According to DFT (LDA), ScSbSe3 in Pnma has a formation energy from the elements of -1.0 eV atom⁻¹.

At the PET-OMAD-S (machine-learned potential) level, the aluminum indium nitride AlInN₂ in P4/nmm shows a formation energy from the elements of -0.4 eV atom⁻¹.

At the DFT (LDA) level, the bismuth antimonide BiSb in F4̄3m shows a formation energy from the elements of 0.3 eV atom⁻¹.

At the rSCAN level, intermetallic WMo₃Ir₂Pt₂ in Pmm2 (remark: doubtful: it includes the strain energy of another functional's geometry) shows a formation energy from the elements of -0.3 eV atom⁻¹.

According to MACE-MPA-0+D3(BJ) (machine-learned potential), CdZnGeO₄ in Pmma has a formation energy from the elements of -1.6 eV atom⁻¹.

At the DFT (PBE) level, the lead calcium tin oxide PbCaSn₂O₆ in P4/mmm shows a formation energy from the elements of -1.7 eV atom⁻¹.

At the PBE+U level, Mn₂ZnGe₂O₇ in P4̄2₁m shows a formation energy from the elements of -1.9 eV atom⁻¹.

According to rev-vdW-DF2, the zirconium tantalum silicide ZrTa₃Si₄ in Pmm2 (remark: doubtful: it includes the strain energy of another functional's geometry) has a formation energy from the elements of -0.3 eV atom⁻¹.

According to WC, the platinum sulfide PtS in P4₂/mmc has a formation energy from the elements of -0.5 eV atom⁻¹. Measurements on it find a formation enthalpy of -0.423 eV/atom (cooperite).

At the DFT (PBEsol) level, Ga4AlAs5 in Imm2 shows a formation energy from the elements of -0.3 eV atom⁻¹.

At the PET-OMat-S+D3(BJ) (machine-learned potential) level, Zr2N2ClBr in Pmm2 shows a formation energy from the elements of -1.9 eV atom⁻¹.

According to DFT (PBE), the vanadium tungsten carbide VW₄C₅ in P6̄m2 (remark: doubtful: it includes the strain energy of another functional's geometry) has a formation energy from the elements of -0.2 eV atom⁻¹.

According to DFT (LDA), In₂TeSe in R3m has a formation energy from the elements of -0.4 eV atom⁻¹.

According to DFT (PBEsol), TaNbO4 in I41md has a formation energy from the elements of -2.7 eV atom⁻¹.

At the DFT (LDA) level, Ti2C in Fd-3m shows a formation energy from the elements of -0.7 eV atom⁻¹.

According to PET-OMat-S (machine-learned potential), SiSn in F4̄3m has a formation energy from the elements of 0.2 eV atom⁻¹.

At the DFT (PBE) level, L12 Ni₃Pt in Pm3̄m (remark: doubtful: it includes the strain energy of another functional's geometry) shows a formation energy from the elements of 0.0 eV atom⁻¹.

At the SevenNet-l3i5 (machine-learned potential) level, AuInSnO4 in Pmc21 shows a formation energy from the elements of -1.1 eV atom⁻¹.

At the revTPSS level, PbSi₃C₄ in P3m1 shows a formation energy from the elements of 0.3 eV atom⁻¹.

According to DFT (PBEsol), HfGe2 in Fddd has a formation energy from the elements of -0.5 eV atom⁻¹.

According to DFT (LDA), Sr3ZrTi2O9 in P-3m1 has a formation energy from the elements of -3.6 eV atom⁻¹.

According to DFT (PBE), GePbCSn in P4̄m2 has a formation energy from the elements of 0.8 eV atom⁻¹.

According to DFT (PBE), the zirconium molybdenum ruthenium silicide Zr₂MoRu₃Si₃ in Amm2 (remark: doubtful: it includes the strain energy of another functional's geometry) has a formation energy from the elements of -0.7 eV atom⁻¹.

At the DFT (PBE) level, LaBiAl2O6 in R32 (remark: doubtful: it includes the strain energy of another functional's geometry) shows a formation energy from the elements of -2.7 eV atom⁻¹.